Calculated properties

α-cristobalite SiO2(101) with 4.9 Q³ silanols/nm², C atom (in C3H9O3Si; bonded to 3 H and Si; one of 2 alike) of the adsorbed product of the step O-SiMe3* + O3 → O-SiMe2(OOOMe)* (earlier: SiMe3(NMe2) binds at O-H and loses NMe2 as HNMe2), areal coverage of 0.61 per square nanometer by r²SCAN ΔSCF on r²SCAN+rVV10 geometries (remark: its lab check passed, but had no case like this; the product may have lower forms) -> core-level C 1s binding energy (from the vacuum level of the adsorbate-free surface, calibrated to one measured line) 289.86 eV